First-principles data

With r²SCAN, we obtain for orthorhombic Au4BaBiCa2 (Pmmm) a volume of 26.6 Å³ per atom.